At the HSE level, the complex formed by a copper atom occupying a zinc lattice site and a lithium atom occupying a zinc lattice site in B4 zinc oxide (charge -1, spin 1/2, about Cs symmetry, nucleus: Zn with 4 O at 1.95 to 1.98 Å, 3.25 Å from the atom with the most spin) (remark: the isotropic part lacks core polarization) shows a ⁶⁷Zn HFC tensor eigenvalue of least magnitude of 1.00 MHz, a ⁶⁷Zn principal hyperfine coupling constant (intermediate in magnitude) of 1.19 MHz and a ⁶⁷Zn HFC tensor eigenvalue of greatest magnitude of 2.09 MHz.